Computed values

Within PET-OMAD-S (machine-learned potential), AlGa2Te4 in I-42m, tetragonal is found to have an elastic constant C44 of 15.76 GPa, a Γ-point frequency of the computational cell's topmost phonon branch of 300.6 cm-1, an isotropic Poisson ratio (VRH) of 0.312, a polycrystalline P-wave velocity of 2.659 km s⁻¹, a transverse elastic wave velocity in the polycrystal of 1.390 km s⁻¹ and an elastic-constant Debye temperature TD of 147.2 K.
A (001) surface slab of F8Ni2Pt (slab thickness of about 8 Å, indexed in the ordered cell, F atoms nearest the surface replaced with Br) was studied in HISS, where its calculated band gap equals 3.2 eV.
Within r2SCAN, a neutral titanium vacancy in Al3Co4Ti in I4/mmm, tetragonal (supercell of 32 atoms) is found to have an average outward displacement of the defect's nearest neighbors of -0.033 Å and a maximum atomic displacement in the host lattice of 0.060 Å.
A (100)-oriented surface of dicalcium plumbide (Ca2Pb) in Pnma, orthorhombic (18.4-Å-thick slab) was studied in HSEsol, where its EA equals 2.3 eV.
The (001) surface of Nb2WMo6 in C2/m (9.8 Å film) was studied in r2SCAN, where its average DOS within approximately ±0.2 eV of the Fermi level equals 0.794 states/eV per atom.
Within r2SCAN, a (100)-oriented surface of InMgPt in I4mm, tetragonal (12.1-Å-thick slab) is found to have a WF of 4.0 eV.
Within PBEsol, CaHgO2 in P63/mmc is found to have an electron band mass of 0.58 m_e.
Silicon at the aluminum position (next to 6 Al, 3 Cu and 3 Ti) in AlCuTi2 in P3m1, trigonal (on 1 of 8 sublattice sites) was studied in PBEsol, where its substitution energy equals 0.0 eV.
A (100)-oriented surface of Ge2Ru2Yb in I4/mmm, tetragonal (6.3-Å-thick slab) was studied in r2SCAN, where its mean nearest-neighbour (NN) spacing equals 2.551 Å, its distance between the top and bottom atomic planes of the slab equals 4.348 Å and its minimum atomic pair distance r_min equals 2.368 Å.
Within r2SCAN, the (101) surface of Y5Au4Al in P4/mmm (13.9 Å film) is found to have an average DOS within approximately ±0.2 eV of the Fermi level of 0.666 states/eV per atom.
Within r2SCAN+rVV10, a neutral Sb vacancy (site 5 of 5) in In6AsSb5 in C2 (36-atom cell, from the pure elements) (remark: doubtful: it includes the strain energy of another functional's geometry) is found to have a ΔEf of 2.8 eV.
Within PBEsol, neutral antisite germanium on the arsenic sublattice in As3Ge3Sc10 in P-62m, hexagonal (supercell of 32 atoms) is found to have an average DOS within approximately ±0.4 eV of the Fermi level of 0.737 states/eV per atom.
Within r2SCAN+rVV10, CrIr3 in Pm-3m, cubic is found to have a total magnetic moment per atom of 0.3 Bohr magnetons per atom.
A (010)-oriented surface of BiSe6Sn5 in C2/m, monoclinic (12.4-Å-thick slab) was studied in PBEsol, where its WF equals 3.8 eV.
ZnCd3Te4 in P1 was studied in r2SCAN, where its calculated band gap equals 1.4 eV.
AuGeLaSr in F-43m, cubic was studied in PET-OMat-S (machine-learned potential), where its bulk modulus K equals 49 GPa.
Within MACE-MPA-0 (machine-learned potential), Ag substituting for Ir (next to 2 Fe, 8 Ir and 2 Pt) in FeIr6Pt in P4/mmm (1 in 24) is found to have a substitution energy of 1.1 eV.
Within PBEsol, a neutral Cu vacancy in Cu4I3Cl in P-43m (32-atom cell, from the pure elements) is found to have a ΔEf of -0.6 eV.
Cu4GaTe5 in R3m, rhombohedral was studied in OFR2 (remark: doubtful: it includes the strain energy of another functional's geometry), where its ΔHf equals -0.1 eV/atom.
Within PET-OMat-S (machine-learned potential), VGa3 in I4/mmm is found to have an elastic constant C44 of 60.72 GPa, an isotropic Poisson ratio (VRH) of 0.255, a polycrystalline P-wave velocity of 5.259 km s⁻¹, a transverse elastic wave velocity in the polycrystal of 3.014 km s⁻¹ and an elastic-constant Debye temperature TD of 405.2 K.
A neutral W-on-Nb antisite (site 2 of 2) in NbWS4 in R3m (36-atom cell) was studied in GFN1-xTB (tight binding), where its average DOS within approximately ±0.4 eV of the Fermi level equals 0.481 states/eV per atom.
Within r2SCAN+rVV10, Br4CoRh3Te4 in R3m, rhombohedral is found to have an elastic constant C44 of 8.50 GPa, an enthalpy of mixing ΔH_mix from the R3m end members CoTeBr and RhTeBr of 4.380 meV per atom and an isotropic Poisson ratio (VRH) of 0.280.
Within PET-MAD-S 1.6 (machine-learned potential), a (001)-oriented surface of rock-salt lead polonide (9.9-Å-thick slab) is found to have an E_surf of 0.3 J/m^2.
A neutral ruthenium vacancy (12-fold site) in P4Ru6Y in P-6m2, hexagonal (supercell of 33 atoms) was studied in r2SCAN (remark: doubtful: the average over energy may be far from the value at the Fermi level itself, and can even change the other way), where its average DOS within approximately ±0.4 eV of the Fermi level equals 0.469 states/eV per atom.